formula	symmetry	case	theory	remark	result
YCo2AlC	Cmcm	(100) surface, 7.6 Å film	HSE06	-	calculated bandgap 0.00 eV
Ca2Ir4InGe3	C222	-	HSE06	-	DOS near EF (about ±0.4 eV) 0.322 states/eV per atom
ZrSeTe	P6_3mc, #186	ultrathin sheet, 3-layer-thick film	LDA	-	DOS near EF (about ±0.2 eV) 0.240 states/eV per atom
Co2Ag2Cu	-	(001) film, about 11 Å thick (on the ordered crystal's own axes), with In for the outermost Ag	r2SCAN	-	DOS near EF (about ±0.2 eV) 0.700 states/eV per atom; spin polarisation in the vicinity of the Fermi level -51.39 %; largest local magnetic moment (spin contribution) 1.960 μ_B
Rh2ZnIn2	P4/mbm	(100) surface, 6.5 Å film	HSE06	doubtful: it includes the strain energy of another functional's geometry	surface energy σ 1.79 J m-2
TiMo2VS8	P3m1	-	HSE06+D3(BJ)	-	DOS near EF (about ±0.4 eV) 0.086 states/eV per atom; spin polarisation in the vicinity of the Fermi level 9.76 %; largest local magnetic moment (spin contribution) 1.107 μ_B
ordered Ba0.5Sr1.5Zn	P4mm, #99	-	PET-OMat-S (machine-learned potential)	-	polycrystalline shear modulus in the Voigt-Reuss-Hill approximation 11.18 GPa; E_Hill 27.11 GPa; elastic stiffness constant C11 36.87 GPa; elastic stiffness constant C12 6.86 GPa; elastic stiffness constant C13 6.54 GPa; elastic stiffness constant C33 28.87 GPa
Mg3Cd3S5Te	Cm	neutral S vacancy (site 5 of 5), 36-atom cell, from the pure elements	LDA	doubtful: it includes the strain energy of another functional's geometry	formation enthalpy 3.75 eV